[HISS + one-dimensional multiphonon theory with HSE06 coupling] diamond cubic elemental silicon (Fd-3m, No. 227), Zn_Si–S_Si pair, spin magnetic moments of 1 and 0 μB in charge states +1 and 0, respectively (remark: such values missed their lab check badly, and real capture can be far faster): direct multiphonon capture cross-section at 300 K (hole capture at charge 0) = 6.2e-14 cm²
[HISS + one-dimensional multiphonon theory with HSE06 coupling] wurtzite aluminium nitride (P6_3mc, No. 186), Be_Al, spin magnetic moments of 1 and 0 μB in charge states 0 and -1, respectively (remark: the carrier changes its orbital on the way; from an extrapolated curve; near or past the s-wave limit, so it only shows fast capture; such values missed their lab check badly, and real capture can be far faster): direct multiphonon capture cross-section at 300 K (hole capture at charge -1) = 2.1e-12 cm²
[HSE06 ΔSCF on r2SCAN+rVV10 geometries] bare anatase TiO2(101), C atom (bonded to 2 H, C and S) of intact adsorbed EtSH, coverage 0.86 per nm² (remark: its lab check passed, but had no case like this): core-level C 1s binding energy (from the vacuum level of the adsorbate-free surface, calibrated to one measured line) = 291.11 eV
[ωB97M-V/SMD//B3LYP-D4] aqueous-phase scission of the silicon–oxygen bond in SiF3-OSi(OH)F2 (a molecular model for SiO2) by HF, associative attack at 1 molar etchant, with 3 more water molecules included explicitly (remark: this method missed its lab check): Gibbs energy of the product complex relative to the separated reactants (25 °C) = -2.0 kJ/mol
[RPBE on rescaled rev-vdW-DF2 geometries] Ag in place of one Ni atom in the top plane of the ferromagnetic Ni(100) surface (remark: the same calculation in rev-vdW-DF2 missed its lab check on pure metals): substitution energy (Ag taken from solid Ag, Ni returned to ferromagnetic solid Ni) = -0.17 eV, segregation energy (from the like site 5.2 Å deep, negative if this site is favored) = -1.28 eV
[PBEsol on HSE06 geometries] monoclinic zirconium(IV) oxide (P2_1/c, No. 14), N_O–F_O pair, charge -1, spin 1/2, on the O site with 4 Zr at a mean 2.21 Å and the O site with 3 Zr at a mean 2.09 Å, about C1 symmetry, nucleus: F with 3 Zr at 2.18 to 2.31 Å, part of the defect, 2.18 Å from the atom with the most spin: net spin on the atom (in its Voronoi cell) = 0.009 electrons
[RPBE on r2SCAN geometries] titanium(III) nitride (Fm-3m, No. 225), dissolved V, chemical potentials bounded by the elemental phases or spontaneous vacancy formation, competing compounds not considered (remark: not checked against measurements): equilibrium activation energy of diffusion as an interstitial, from its most stable site (Ti-rich) = 7.50 eV, equilibrium activation energy of diffusion as an interstitial, from its most stable site (N-rich) = 9.27 eV
[TASK on r2SCAN geometries] c-Si (Fd-3m) at a substitutional In doping level of 3.9×10²⁰ cm⁻³ (atomic fraction 0.781%), neutral dopants in a periodic supercell, undoped r2SCAN lattice parameters, without SOC (remark: the same calculation in HSE06 missed its lab check): calculated change in the band gap (undoped host with as many holes in jellium) = 0.009 eV, optical effective mass (undoped host with as many holes in jellium) = 0.314 m_e, unscreened plasma energy (undoped host with as many holes in jellium) = 1.30 eV
[r2SCAN on r2SCAN+rVV10 geometries] x = 1.5 composition of a-SiOₓ modeled by Si44O66, reaction Si-O + NH3 → Si-NH2 + H-O of one molecule with one Si-O bond, attack on Si bonded to 3 O and 1 Si at one representative 1.62 Å bond, leaving O bonded to 2 Si, 150° bond angle at that O (remark: not checked against measurements; the glass is a bond-switching model): energy of the molecule beside the bond before it reacts (relative to the free gas and the empty glass) = -0.30 eV
[r2SCAN+rVV10] C impurity at the coincidence-matched Mo(110)/bilayer-graphene heterointerface, lowest-energy site, 1 solute per 1.12 nm², 16:22 surface-cell match, 6.2° rotation, graphene strained -0.1% and -2.6% (remark: an idealized interface, with no sites tried inside the graphene): shortest C-Mo distance from the solute = 2.02 Å, Bader charge of the C solute = -1.52 e, Hirshfeld magnetic moment of the C solute = 0.00 μB, Voronoi volume of the C solute = 9.7 Å³
[HSE] molybdenite (moly disulfide) (P6_3/mmc, No. 194), O_S–Nb_Mo pair, 2H polytype, at the measured lattice, charge -1, Cs symmetry, local vibrational mode: the highest of 4: harmonic wavenumber = 560 cm-1
[r²SCAN] a Si dangling bond (backed by three C) near the interface of Al2O3 on 4H-SiC(0001), 0.9 Å into the 4H-SiC from interface 1, the Si face, (0001), of 4H-SiC against Al2O3, total charge 0, reaction: Si• + H2 → Si-H + H (remark: one path at one site in one model; the same calculation in HSE06 missed its lab check): reaction energy from separated reactants to separated products = 0.90 eV
[r²SCAN] amorphous indium gallium zinc oxide with an atomic ratio of In:Ga:Zn = 1:1:4, Zn atom (bonded to 4 O; 3.13 Å from the defect) at an O vacancy holding one H (charge -1; as H on metal; the missing O was bonded to 1 Ga and 2 Zn; nearest metals Ga at 1.6 Å, Zn at 1.7 Å, Zn at 2.3 Å, Zn at 3.1 Å and Zn at 3.2 Å) (remark: such values missed their lab check; a learned potential made the glass; metals trap two of the electrons, and in HSE06 such forms are almost never as stable as charge +1): quadrupole coupling C_Q of ⁶⁷Zn = 44.3 MHz, field-gradient asymmetry η = 0.13
[PBEsol ΔSCF on r2SCAN+rVV10 geometries] hydroxylated monoclinic HfO2(-111) surface (2.3 terminal OH/nm², 2.3 bridging OH/nm²), Cl atom (bonded to Hf of the surface) of intact adsorbed SOCl2, θ = 0.76 nm⁻² (remark: not checked against measurements; partly dissociated, with a bond stretched by over 18%; at best metastable, as a reacted form is lower): core-level Cl 2p3/2 binding-energy shift (relative to Cl bonded to S in gaseous SOCl2) = -3.20 eV
[r2SCAN with HSE06 band edges] tetragonal lead(II) titanate (P4mm, No. 99), Pt_i, dopant-favourable growth limit, μ_Pt − μ_Pt(elemental) = 0 eV (remark: a lower state may be missing; not checked against measurements): formation energy with Fermi level at valence band top (charge +2) = -0.29 eV, formation energy with Fermi level in mid gap = 2.77 eV
[ωB97M-V//ωB97X-D3(BJ)] gas-phase ligand exchange ScCl3 + Si(CH3)3(N(CH3)2) → Sc(N(CH3)2)Cl2 + SiCl(CH3)3 (remark: not checked against measurements): reaction enthalpy at 298 K = 23.7 kJ/mol, Gibbs energy of reaction at 100 °C and 1 bar = 23.8 kJ/mol, Gibbs energy of reaction at 200 °C and 1 bar = 23.6 kJ/mol, Gibbs energy of reaction at 300 °C and 1 bar = 23.4 kJ/mol, Gibbs energy of reaction at 400 °C and 1 bar = 23.2 kJ/mol